Calculated properties

compound	theory	remark	result
Si(111) covered by W2B	r²SCAN	-	areal energy density of the interface 1.64 J/m²
orthorhombic NiGe(001)/orthorhombic MgSiN2(010) interface	r2SCAN+rVV10	-	minimum interfacial distance 1.89 Å; potential step due to the interface dipole 0.73 eV
bilayer with MoSe2 on top of HfNCl	r2SCAN+rVV10	-	interlayer binding energy 14.52 meV/Å²; interface spacing 3.437 Å; interface dipole barrier 0.108 eV
Ni3Pt on amorphous Al2O3	r²SCAN	a learned potential made the glass	work function of the separated electrode 4.619 eV; ideal work of separation with unrelaxed surfaces 1.373 J/m²